First-principles data

LC-ωPBE-D3(BJ)/SMD//B3LYP-D4 with no outer waters predicts that the aqueous conversion of [Ta(C4H3O6)(OH)3]⁻ (distorted octahedral, singlet, ligand bound by 1 alcohol O and 2 carboxyl O, protonated at alcohol O) to [Ta(C4H3O6)(OH)3(H2O)]⁻ (octahedral, singlet, ligand bound by 1 alcohol O and 1 carboxyl O, protonated at alcohol O) (balanced by liquid water; ligand, in any protonation state: L-tartrate) (remark: not checked against measurements) has a standard Gibbs energy change at 25 °C of 22.7 kJ/mol. ωB97X-D3(BJ) predicts that the gas-phase reaction HfI4 + SiF(OH)(OSiH3)2 → Hf(OSiF(OSiH3)2)I3 + HI (second reactant: a molecular model of a silanol beside a fluoride; surface modeled: silica) has a Hf-I distance (reacting bond in the first reactant) of 2.64 Å, a Hf-I Mayer bond order (reacting bond in the first reactant) of 1.26, a Hirshfeld charge on the Hf in the first reactant of 0.39 e, a H-O distance (reacting bond in the second reactant) of 0.96 Å and a H-O Mayer bond order (reacting bond in the second reactant) of 0.93. HISS predicts that a germanium–hydrogen defect pair (Ge_Si–Hᵢ) in Si (silicon) (net spin 1 μB at charge 0 and 0 μB at charge -1, in a metastable form at charge 0) (remark: one charge is never the lowest (negative U); such barriers missed their lab check, and real ones can be far lower) has a classical capture barrier from the configuration-coordinate curves (electron capture at charge 0) of 0.80 eV, a Marcus capture barrier (electron capture at charge 0) of 0.65 eV and a Marcus capture barrier (hole capture at charge -1) of 0.34 eV. r2SCAN-D4/SMD//B3LYP-D4 gives Ge–O bond cleavage in Ge(GeH₃)₃–OH (germanium cluster model) by H₃PO₄ in aqueous solution (3 further explicit waters, etchant at 1 mol/L, an alternative to the lowest path found, direct path with no adduct) (remark: this method missed its lab check; rough, as a constrained structure stands in for a saddle) a Gibbs energy barrier at 25 °C (largest rise from the reactants or any minimum reached first) of 65.7 kJ/mol. ωB97X-D3(BJ) gives an intermediate of the gas-phase ligand exchange TiCpCl3 + AlH3 → TiHCpCl2 + AlH2Cl (singlet, with both the old and the new bonds) a Al-Cl distance (bond that the reaction forms) of 2.22 Å and a Al-Cl Mayer bond order (bond that the reaction forms) of 0.72. HSE06 on r2SCAN+rVV10 geometries predicts that a vacuum-separated HfO₂ (100) slab containing 6 cation planes and constructed from the nonpolar orthorhombic structure (space group Pbcn) (indexed on a 4.9 × 5.7 × 5.2 Å cell, with 1 HF taken up on each face per 30 Å² cell) (remark: not checked against measurements) has a surface energy (mean of both faces, relative to the crystal and free HF at 0 K) of 0.60 J/m², an energy relative to the bulk monoclinic (P21/c) phase and free HF at 0 K of 250.5 meV per cation, an energy of the crystal that it was cut from relative to the bulk monoclinic (P21/c) phase of 65.5 meV per cation and an energy change from the bare film (per HF taken up, negative if favorable) of -2.488 eV. DFT (PBEsol) predicts that rutile TiO2 with 2 Pb for Ti and 2 O vacancies in 8 formula units (lowest arrangement found, stress-free, space group Cm, the ideal rutile cell's axes a ≤ b) (remark: not checked against measurements; the rutile cell is probably only metastable; the rutile cell is partly reconstructed; undoped rutile TiO2 comes out much too soft; includes local shifts around the defects) has a mean polar displacement of Ti along a of 0.020 Å, a mean polar displacement of Ti along b of 0.020 Å and a mean polar displacement of Ti along c of 0.104 Å. DFT (r2SCAN) gives an O atom (bonded to 1 In, 1 Ga and 1 Zn; 2.63 Å from the defect) at an O vacancy holding one H (charge +1; as H on metal; the missing O was bonded to 3 In; nearest metals In at 2.0 Å, In at 2.2 Å, In at 2.2 Å, Ga at 3.0 Å and Zn at 3.1 Å) in amorphous multicomponent oxide with In, Ga and Zn cations in a mole ratio of 4:2:3 (remark: not checked against measurements; a learned potential made the glass; without the cell's charged background, about 0.2 eV higher per unit of positive charge; with the core hole its sign may differ) an initial-state O 1s binding-energy shift (relative to its element's mean in the defect-free film) of 0.36 eV and an initial-state O 1s binding-energy shift (relative to the same atom without the defect) of 0.44 eV.